According to ωB97M-V//ωB97X-D3(BJ), the gas-phase dissociative ionization e⁻ + MoCpH2 → MoCpH + H⁺ + 2 e⁻ (remark: not checked against measurements; a ground state's spin is unsure) has a thermochemical threshold energy at 0 K of 16.26 eV.